{"formula": "orthorhombic ReIr5", "sg": "Cmmm, no. 65", "case": "(001) in-plane biaxial strain of -1.5%", "xc": "HSEsol", "volume per atom [Å3/atom]": 13.6}
{"formula": "ZnRu2B2", "sg": "P4/mbm", "xc": "HSE06", "mean density of states in a window of roughly ±0.2 eV centred on EF [states/eV per atom]": 0.229}